| Crystal | Case | Theory | Remark | Result |
|---|---|---|---|---|
| amorphous In-Ga-Zn oxide (In:Ga:Zn = 1:1:4) | Zn atom (bonded to 4 O at 1.91 to 2.03 Å), defect-free, quenched sample 3 | HSE06 on r2SCAN geometries | such values missed their lab check; a learned potential made the glass | C_Q(⁶⁷Zn) -22.0 MHz |
| SiOₓ glass (x = 1.75, simulated as Si40O70) | reaction Si-O + HF → Si-F + H-O of one molecule with one Si-O bond, cleavage of one 1.65 Å bond selected for a low-lying TS, attacked Si coordinated to 3 O and 1 Si, departing O to 2 Si, bond angle 135° at that O | r2SCAN on r2SCAN+rVV10 geometries | the same calculation in r2SCAN+rVV10 missed its lab check on reaction energies; the glass is a bond-switching model | ΔEr with respect to the isolated gas molecule and the empty glass host (exothermic if < 0) -0.75 eV |
| H interstitial in an amorphous In-Zn mixed oxide (In:Zn = 1:2 by moles of metal) | 156-atom supercell, sample 1 | HSE06 hybrid DFT | a learned potential made the glass; not checked against measurements; the RPA puts such levels lower in energy | charge transition level ε(+1/-1) below the CBM using the lowest-energy site of each charge state (-1 state restricted to the hydride) -1.04 eV; EC − ε(+1/-1) with each charge state at its lowest-energy site -0.88 eV |
| amorphous SiO2 bearing 4.1 fluorine atoms per square nanometer | reaction aniline → NHPh* + H* (by N-H scission, opening one of the surface's Si-O bonds), 1.45 nm² surface unit cell, gas-phase pressure of 10 Pa | transition-state theory on optB88-vdW//r2SCAN+rVV10 | r2SCAN+rVV10 missed its lab check on sticking probabilities; one patch of a glass that a learned potential made; the slab has a lower form; with estimated vibrations | log10 of the forward rate constant from the adsorbed state (s⁻¹) at 250 °C -0.6 |